Computed values

Bi1 H2 Rb3 Sn1 [R3m, rhombohedral] | r2SCAN with spin-orbit coupling | fraction of the CBM spin texture along a single axis (r2SCAN): 50 % | r2SCAN spin splitting at the conduction band minimum: 20 meV | r²SCAN spin-splitting energy ΔE at the VBM: 0.000 meV | Rashba parameter at the conduction band minimum (r2SCAN): 1.41 eV Å | Rashba spin-orbit coupling strength at the top of the valence band in r2SCAN: 0.01 eV Å
Ge1 Te2 Zn1 [P3m1, trigonal] | r2SCAN with spin-orbit coupling | fraction of the CBM spin texture along a single axis (r2SCAN): 50 % | r2SCAN spin splitting at the conduction band minimum: 5 meV | r²SCAN spin-splitting energy ΔE at the VBM: 254 meV | r²SCAN linear spin-splitting constant α_CBM: 0.36 eV Å | valley splitting at the valence band maximum (r2SCAN): 0.000 meV
β-copper(I) tetraiodomercurate(II) | r2SCAN with spin-orbit coupling | fraction of the CBM spin texture along a single axis (r2SCAN): 50 % | r2SCAN spin splitting at the conduction band minimum: 2 meV | r²SCAN spin-splitting energy ΔE at the VBM: 3 meV | ΔSO (r2SCAN+SOC): 0.369 eV | r²SCAN linear spin-splitting constant α_CBM: 0.16 eV Å
Hf2 O7 Pb3 [Fmm2, orthorhombic] | r2SCAN with spin-orbit coupling | fraction of the CBM spin texture along a single axis (r2SCAN): 97 % | r2SCAN spin splitting at the conduction band minimum: 133 meV | r²SCAN VB-edge uniaxial spin fraction: 85 % | r²SCAN spin-splitting energy ΔE at the VBM: 21 meV | Rashba parameter at the conduction band minimum (r2SCAN): 0.77 eV Å
Cu2HgF8 [I422] | r2SCAN with spin-orbit coupling | fraction of the CBM spin texture along a single axis (r2SCAN): 100 % | r2SCAN spin splitting at the conduction band minimum: 8 meV | r²SCAN VB-edge uniaxial spin fraction: 100 % | r²SCAN spin-splitting energy ΔE at the VBM: 146 meV | Rashba parameter at the conduction band minimum (r2SCAN): 0.15 eV Å
Ag3TeI [Pc] | r2SCAN with spin-orbit coupling | fraction of the CBM spin texture along a single axis (r2SCAN): 69 % | r2SCAN spin splitting at the conduction band minimum: 32 meV | r²SCAN VB-edge uniaxial spin fraction: 95 % | r²SCAN spin-splitting energy ΔE at the VBM: 124 meV | Rashba parameter at the conduction band minimum (r2SCAN): 0.72 eV Å
LiInTe2 [P-4m2] | r2SCAN with spin-orbit coupling | fraction of the CBM spin texture along a single axis (r2SCAN): 50 % | r2SCAN overall share of conduction-band-edge spins along a single axis: 50 % | valley splitting at the valence band maximum (r2SCAN): 0.000 meV
ordered PtSe0.25S0.75 [P-4m2, tetragonal] | r2SCAN with spin-orbit coupling | fraction of the CBM spin texture along a single axis (r2SCAN): 50 % | r2SCAN spin splitting at the conduction band minimum: 4 meV | r²SCAN spin-splitting energy ΔE at the VBM: 0.000 meV | r²SCAN linear spin-splitting constant α_CBM: 0.10 eV Å | r²SCAN linear spin-splitting constant α_VBM: 0.01 eV Å
Bi1 Cu1 Hg1 S3 [Pc, monoclinic] | r2SCAN with spin-orbit coupling | fraction of the CBM spin texture along a single axis (r2SCAN): 66 % | r2SCAN spin splitting at the conduction band minimum: 69 meV | r²SCAN VB-edge uniaxial spin fraction: 85 % | r²SCAN spin-splitting energy ΔE at the VBM: 19 meV | ΔSO (r2SCAN+SOC): 0.185 eV
defect chalcopyrite zinc gallium telluride | r2SCAN with spin-orbit coupling | fraction of the CBM spin texture along a single axis (r2SCAN): 78 % | r2SCAN spin splitting at the conduction band minimum: 17 meV | r²SCAN spin-splitting energy ΔE at the VBM: 0.000 meV | ΔSO (r2SCAN+SOC): 0.845 eV | r²SCAN linear spin-splitting constant α_CBM: 0.65 eV Å
Bi2 In1 P1 Se3 [R3m, rhombohedral] | r2SCAN with spin-orbit coupling | fraction of the CBM spin texture along a single axis (r2SCAN): 50 % | r2SCAN spin splitting at the conduction band minimum: 282 meV | r²SCAN spin-splitting energy ΔE at the VBM: 133 meV | Rashba parameter at the conduction band minimum (r2SCAN): 2.55 eV Å | valley splitting at the valence band maximum (r2SCAN): 0.000 meV
hexagonal zinc telluride [P63mc, hexagonal] | r2SCAN with spin-orbit coupling | fraction of the CBM spin texture along a single axis (r2SCAN): 50 % | valley splitting at the valence band maximum (r2SCAN): 0.000 meV
Nb1 Te4 Tl3 [I-43m, cubic] | r2SCAN with spin-orbit coupling | fraction of the CBM spin texture along a single axis (r2SCAN): 100 % | r2SCAN spin splitting at the conduction band minimum: 130 meV | r²SCAN spin-splitting energy ΔE at the VBM: 0.000 meV | r²SCAN linear spin-splitting constant α_CBM: 1.40 eV Å | valley splitting at the valence band maximum (r2SCAN): 0.000 meV
Na1 Pb1 S3 Sb1 [Cm, monoclinic] | r2SCAN with spin-orbit coupling | fraction of the CBM spin texture along a single axis (r2SCAN): 60 % | r2SCAN spin splitting at the conduction band minimum: 43 meV | r²SCAN spin-splitting energy ΔE at the VBM: 31 meV | Rashba parameter at the conduction band minimum (r2SCAN): 0.81 eV Å | valley splitting at the valence band maximum (r2SCAN): 0.000 meV
rhombohedral cesium germanium bromide [R3m, rhombohedral] | r2SCAN with spin-orbit coupling | fraction of the CBM spin texture along a single axis (r2SCAN): 50 % | r2SCAN spin splitting at the conduction band minimum: 1 meV | spin-orbit split-off energy ΔSO of the conduction band in r2SCAN: 0.149 eV | r²SCAN VB-edge uniaxial spin fraction: 50 % | r²SCAN spin-splitting energy ΔE at the VBM: 7 meV
Bi4 Hf3 Pd4 [I-42m, tetragonal] | r2SCAN with spin-orbit coupling | fraction of the CBM spin texture along a single axis (r2SCAN): 50 % | valley splitting at the valence band maximum (r2SCAN): 0.000 meV